Calculated properties

| Crystal | Symmetry | Theory | Average volume per atom [A^3/atom] |
|---|---|---|---|
| Rb3USe4 | P2/c | r2SCAN+rVV10 | 34.7 |
| RbRhIrSb2 | I-4m2, #119 | r2SCAN+rVV10 | 25.8 |
| Sc4GaSiO | Cmcm, #63 | DFT (r2SCAN) | 18.1 |
| LaGa2Sn2 | Cmcm, #63 | DFT (r2SCAN) | 24.3 |
| Ti2MoP2 | P4/mbm | DFT (r2SCAN) | 14.1 |
| Co2MnFe3(PO4)6 | R3 | r2SCAN+U | 11.8 |
| Rh2ZrIn | Fm-3m, #225 | DFT (r2SCAN) | 16.9 |
| CsKSnF6 | P312, #149 | DFT (r2SCAN) | 22.8 |
| Cu13As2 | P-1, #2 | DFT (r2SCAN) | 12.2 |
| Cs3CeEr3Se8 | R-3m, #166 | r2SCAN+rVV10 | 33.3 |
| Rb2CdCl3F | Immm, #71 | r2SCAN+rVV10 | 26.9 |
| Ni4O(PO4)2 | P-1, #2 | r2SCAN+U | 10.9 |
| SrRu2GeN | Cmcm, #63 | DFT (r2SCAN) | 16.2 |
| NdGdH2Cl4 | P-6m2 | r2SCAN+rVV10 | 20.7 |
| LaMnAl3 | Pm-3m, #221 | DFT (r2SCAN) | 20.2 |
| Fr2Pu2O7 | C2/m, #12 | r2SCAN+U | 19.9 |
| Cu2MnSb | P4/mmm, #123 | DFT (r2SCAN) | 15.2 |
| CsTlOs2O8 | P-1, #2 | r2SCAN+rVV10 | 16.6 |
| Y6PdAg5 | Cmmm, #65 | DFT (r2SCAN) | 23.4 |
| AgS | C2/c, #15 | DFT (r2SCAN) | 19.9 |
| W2PdPt8 | C2/m, #12 | DFT (r2SCAN) | 15.3 |
| AuRu2O3F6 | Cm, #8 | DFT (r2SCAN) | 14.5 |
| Zr2Pt | I4/mcm, #140 | DFT (r2SCAN) | 20.3 |
| Tl3TbEr2Se6 | C2/m | r2SCAN+rVV10 | 28.1 |